{"formula": "thermal ALD of RuAl on Al-terminated RuAl(100) from Ru(acac)2(CO)2, then Al(CH3)3, then H2", "case": "doses: 10 Pa for 2 s then 100 Pa for 10 s then 100 Pa for 10 s, with 5 s purges, acac: acetylacetonate", "xc": "a mean-field microkinetic model on RPBE//rev-vdW-DF2 (worse than guessing on published processes)", "remark": "this model missed its lab check; the model has no sink for the precursor's carbon, so any that stays limits growth; saturation is unsure, as dense layers rebuild the surface; no growth of RuAl, with solid C favoured; that may be false, as this functional puts deposition too far uphill", "net Al loading per cycle at T = 100 °C [atoms/nm²]": 0.00, "net Ru loading per cycle at T = 100 °C [atoms/nm²]": 0.00}
{"formula": "wurtzite GaN", "case": "K_Ga, net spin 1 μB at charge -1 and 0 μB at charge -2", "xc": "DD-r²SCAN", "ΔQ (-1/-2) [amu^½ Å]": 2.22, "max. atomic displacement, -1/-2 [Å]": 0.19}
{"formula": "lone Ni adatom at a B-type step edge on the Ni(111) surface", "xc": "transition-state theory on r²SCAN+rVV10 with RPBE's prefactor", "remark": "this method missed its lab check on barriers", "hop frequency per pathway for crossing the descending step at 25 °C [s⁻¹]": 3.1, "hop frequency per pathway for crossing the descending step at 100 °C [s⁻¹]": 750, "hop frequency per pathway for crossing the descending step at 250 °C [s⁻¹]": 400000, "hop frequency per pathway for crossing the descending step at 400 °C [s⁻¹]": 1.3e+07}
{"formula": "Cl–Si(100)(2×1) with one Si–Cl bond per dimer atom", "case": "N atom (in N2, which has no bond to the surface; bonded to N; one of 2 alike) of reacted N2O (split into N2 (with no bond to the surface) and O (on Si)), coverage 0.85 per nm²", "xc": "r²SCAN ΔSCF on r²SCAN+rVV10 geometries", "remark": "not checked against measurements; other products may be lower", "N 1s initial-state shift vs N bound to N in gaseous N2O [eV]": 0.15}
{"formula": "dissociative electron ionisation of an isolated PCl2(NCO) molecule giving neutral PCl(NCO), Cl⁺ and 2 outgoing electrons", "xc": "PBE0-D3(BJ)//ωB97X-D3(BJ)", "remark": "not checked against measurements", "thermochemical threshold at 0 K [eV]": 16.23}
{"formula": "Pd", "sg": "Fm-3m, no. 225", "case": "in tension along [110], other stresses relaxed", "xc": "r2SCAN", "remark": "a lower, probably false magnetic state was set aside; run without spin, though a magnetic state lies lower at the highest stress", "true tensile stress at 8.1% strain [GPa]": 3.53, "true tensile stress at 8.8% strain [GPa]": 3.67, "true tensile stress at 9.4% strain [GPa]": 3.78, "true tensile stress at 10% strain [GPa]": 3.80, "true tensile stress at 10.6% strain [GPa]": 3.77, "true tensile stress at 11.2% strain [GPa]": 3.62}
{"formula": "loss of one F atom from adsorbed AlHF2 to the Mo(110) surface, leaving AlHF* and F*", "xc": "rev-vdW-DF2", "Al–F distance in the transition state, breaking bond [Å]": 2.57, "magnitude of the imaginary frequency at the transition state in the rigid-slab approximation [cm-1]": 140, "Bader charge on the adsorbate in the transition state (net) [e]": -0.76, "ΔZPE‡ (forward) [eV]": -0.04}
{"formula": "pseudomorphic Au on O-terminated TiN(111) (1 ML O at the next N positions)", "xc": "RPBE", "remark": "the same calculation in r2SCAN+rVV10 missed its lab check on wetting; a layer relaxed to another structure in this method; an idealized termination", "per-atom energy of deposited monolayer 1 relative to the unstrained bulk metal (negative if the film wets the substrate) [eV]": 0.33, "ΔE per atom for adding monolayer 2 from unstrained bulk metal [eV]": 0.18, "ΔE per atom for adding monolayer 3 from unstrained bulk metal [eV]": 0.06, "excess surface energy of the monolayer-covered substrate over the bare substrate, bulk-metal reference [J/m2]": 0.68, "adsorption energy per atom of the first monolayer, free-atom reference (positive = exothermic) [eV]": 2.13}
{"formula": "ZnMe2 adsorbed on bare wurtzite ZnO(10-10)", "case": "coverage 0.75 per nm², reacted: split into ZnCH3 (on O) and CH3 (on Zn), 1 Zn-C bond opened", "xc": "ωB97M-V//r²SCAN+rVV10", "remark": "not checked against measurements; other products may be lower", "reactive adsorption energy E_ads vs. gas-phase adsorbate (more negative = stronger binding) [eV]": -1.38}
{"formula": "polar o-phase (Pca21) ZrO2 (001) film with 6 layers of metal ions and vacuum on both sides", "case": "polar axis c, 1×2 cell, with 2 × (OH⁻ added on the positive face and H⁺ added on the negative face), doped with 1 Sr for Zr and 1 O vacancy per 53 Å² cell, dopants in the middle layers", "xc": "r²SCAN+rVV10", "remark": "not checked against measurements; sensitive to the arrangement of H; the k-mesh can miss a band edge", "ionization potential of the positively poled surface [eV]": 6.51, "IP on the negative side of the polarization [eV]": 7.00, "electron affinity E_vac − E_C on the side with positive bound polarization charge [eV]": 2.59, "electron affinity (EA) on the face with negative polarisation charge [eV]": 3.08, "calculated energy gap (counting any surface states) [eV]": 3.93}
{"formula": "Ti(CH3CH(CH3)O)4 adsorbed on Si-terminated C54-TiSi2(111) precovered with 17.6 Ti per nm²", "case": "1.82 nm² cell", "xc": "optB88-vdW//rev-vdW-DF2", "remark": "the same calculation in rev-vdW-DF2 missed its lab check on clean surfaces; an adsorbed state may be short-lived", "surface binding energy of the adsorbate, E_b (negative if bound) [eV]": -5.58, "coverage-induced change in adsorption energy from the clean surface (positive if weaker) [eV]": -3.52}
{"formula": "a-Ta2O5 (4.7 OH/nm²)", "case": "bis(ethylcyclopentadienyl)ruthenium adsorbed on a full inhibitor layer of bis(dimethylamino)dimethylsilane (bound by SiMe2(NMe2)2 + H* → SiC4H12N* + C2H7N; 3.1 per nm²), less one molecule per cell,, 1.27 nm² cell, gas at 10 Pa", "xc": "transition-state theory on ωB97M-V//r²SCAN+rVV10", "remark": "not checked against measurements; one patch of a glass that a learned potential made; the slab has a lower form; with estimated vibrations", "log10 of the equilibrium fractional coverage by the intact molecule at 250 °C, ignoring reactions": -7.0}
{"formula": "Ru(0001), with a quarter layer of O in hcp hollows (2×2)", "case": "Ru atom (bonded to 7 C, and to 3 Ru of the surface) of intact adsorbed tricarbonyl(2,3-dimethylbutadiene)ruthenium, coverage 0.99 per nm²", "xc": "r²SCAN+rVV10", "remark": "at best metastable, as a reacted form is lower", "minimum bond distance r_min(Ru–C) [Å]": 1.95, "length of the longest ruthenium–carbon bond [Å]": 2.22, "shortest bond length Ru-Ru (to the surface) [Å]": 2.72, "longest bond length Ru-Ru (to the surface) [Å]": 2.74, "vertical offset Δz from the highest non-H atom of the pre-adsorption surface [Å]": 1.3}
{"formula": "product complex of the gas-phase oxygen transfer RhCl(PF3) + N2O → RhOCl(PF3) + N2", "case": "triplet", "xc": "ωB97X-D3(BJ)", "N-O internuclear distance for the bond broken in going from reactants to products [Å]": 2.83, "Mayer bond order of the N–O bond broken in the reaction": 0.00, "Rh-O bond distance (bond that forms during the reaction) [Å]": 1.76, "Rh–O Mayer BO (bond made in the reaction)": 1.48}
{"formula": "β-Si3N4", "sg": "P63/m", "case": "B on Si's site next to Hf on Si's site, charge -1, C1 but nearly Cs symmetry, local vibrational mode: the 3rd highest of 3, in a phonon gap", "xc": "r2SCAN", "remark": "may lie within the host's longitudinal optical band", "modal KE fraction (N neighbour, 1.78 Å from defect B)": 0.23, "kinetic energy distribution (KED) fraction for the B atom in the defect": 0.18, "modal KE fraction (nearby Si, maximum of 3 values)": 0.10, "modal KE fraction (nearby Si, 2nd highest value of 3)": 0.09, "normalised kinetic energy distribution (KED) weight of the Si atom contributing 3rd most to the mode out of 3 nearby": 0.08, "modal KE fraction (N neighbour, 1.51 Å from defect B)": 0.05}
{"formula": "bixbyite In2O3", "case": "Cu_In, in its lowest form at each charge", "xc": "r2SCAN", "remark": "the supercell may bias an open shell's anisotropy; not checked against measurements", "biaxial strain coefficient of the defect formation energy ((001) plane, tensile positive), lowest value over all orientations, charge state -1, Fermi energy at the valence-band edge [meV/%]": 19, "biaxial strain coefficient of the defect formation energy ((001) plane, tensile positive), highest value over all orientations, charge state -1, Fermi energy at the valence-band edge [meV/%]": 47, "rate of change of the formation energy with uniaxial-stress tensile strain along [110], q = -1, Fermi energy at the valence band edge, lowest value over orientations [meV/%]": -25, "max. dE_f/dε over orientations (uniaxial stress ∥ [110], tensile ε > 0, q = -1, E_F = E_VBM) [meV/%]": 57}